Simulation summary

Task: estimate the RPBE result for an adsorbed Co monomer at a type-B step (triangular microfacet) on Os(0001) (remark: the same calculation in r2SCAN+rVV10 missed its lab check on metal adatoms).
Answer: adsorption energy at the step's foot, from the free atom (negative if bound) -4.122 eV

Q: What does DFT-PBEsol give for Al/Al(111), single adatom at a B-type step with alternating Al and Mn edge atoms (remark: the same calculation in r2SCAN+rVV10 missed its lab check on metal adatoms; the added element's arrangement is assumed)?
A: The adsorption energy at the step's foot, from the free atom (negative if bound) is -3.784 eV.

Q: What does r2SCAN+rVV10 give for a single Nb adatom at a B step (with a triangular microfacet) of Ti(0001) (remark: this method missed its lab check on metal adatoms; the adatom is metastable, as it's lower once it enters or rearranges the surface)?
A: The adsorption energy at the step's foot, from the free atom (negative if bound) is -6.162 eV.

Q: What does RPBE give for an adsorbed Cr monomer at a type-B step (triangular microfacet) on Au(111) (remark: the same calculation in r2SCAN+rVV10 missed its lab check on metal adatoms)?
A: The adsorption energy at the step's foot, from the free atom (negative if bound) is -2.608 eV.

Task: estimate the r2SCAN+rVV10 result for Sn adatom at a close-packed Ag(100) step (remark: this method missed its lab check on metal adatoms).
Answer: adsorption energy at the step's foot, from the free atom (negative if bound) -3.788 eV

Q: What does r2SCAN+rVV10 give for Ti adatom at a close-packed Rh(100) step (remark: this method missed its lab check on metal adatoms; the program warned about an electronic state; the slab's magnetism may be an artefact)?
A: The adsorption energy at the step's foot, from the free atom (negative if bound) is -7.188 eV.

Q: What does RPBE give for an adsorbed Pt monomer at a type-B step (triangular microfacet) on Ir(111) (remark: the same calculation in r2SCAN+rVV10 missed its lab check on metal adatoms)?
A: The adsorption energy at the step's foot, from the free atom (negative if bound) is -4.959 eV.

Q: What does r2SCAN+rVV10 give for a single Ti adatom at a B step (with a triangular microfacet) of Ru(0001) (remark: this method missed its lab check on metal adatoms; the slab's magnetism may be an artefact)?
A: The adsorption energy at the step's foot, from the free atom (negative if bound) is -6.206 eV.

Task: estimate the RPBE result for one Pt adatom at the A step of Co(0001), the step with a square microfacet (remark: the same calculation in r2SCAN+rVV10 missed its lab check on metal adatoms).
Answer: adsorption energy at the step's foot, from the free atom (negative if bound) -5.336 eV

Task: estimate the DFT-PBEsol result for one Sn adatom at the A step of Zn(0001), the step with a square microfacet (remark: the same calculation in r2SCAN+rVV10 missed its lab check on metal adatoms).
Answer: adsorption energy at the step's foot, from the free atom (negative if bound) -3.784 eV

Q: What does DFT-PBEsol give for one Rh adatom at the A step of Pd(111), the step with a square microfacet (remark: the same calculation in r2SCAN+rVV10 missed its lab check on metal adatoms; the adatom is metastable, as it's lower once it enters or rearranges the surface)?
A: The adsorption energy at the step's foot, from the free atom (negative if bound) is -5.438 eV.

Task: estimate the RPBE result for Bi adatom at a close-packed Cu(100) step (remark: the same calculation in r2SCAN+rVV10 missed its lab check on metal adatoms).
Answer: adsorption energy at the step's foot, from the free atom (negative if bound) -2.983 eV

Task: estimate the DFT-PBEsol result for one Mn adatom at the A step of Mg(0001), the step with a square microfacet (remark: the same calculation in r2SCAN+rVV10 missed its lab check on metal adatoms; the adatom is metastable, as it's lower once it enters or rearranges the surface).
Answer: adsorption energy at the step's foot, from the free atom (negative if bound) -2.588 eV

Task: estimate the RPBE result for Pt adatom at a close-packed Ta(110) step (remark: the same calculation in r2SCAN+rVV10 missed its lab check on metal adatoms).
Answer: adsorption energy at the step's foot, from the free atom (negative if bound) -6.788 eV